Computed values

2×1-reconstructed clean Ge(001), neutral S atom on Ge's site, surface supercell of 1.28 nm² by RPBE//r2SCAN+rVV10 (remark: r2SCAN+rVV10 missed its lab check; its electronic state is in doubt; may include the trapping of the dopant's carrier) → ΔE(9→4) between dimer rows, negative when favorable -0.28 eV